crystal	case	theory	remark	¹⁷O C_Q [MHz]
amorphous InGaZnO4 (cooled at 270 K/ps)	O atom (bonded to 1 In and 2 Ga; 2.89 Å from the defect) at interstitial H (charge +1; as a hydroxyl; nearest metals Ga at 2.3 Å, Ga at 2.5 Å, In at 3.2 Å, Ga at 3.4 Å and In at 3.5 Å)	HSE06 on r2SCAN geometries	such values missed their lab check; a learned potential made the glass; includes a lasting rearrangement of the glass	5.70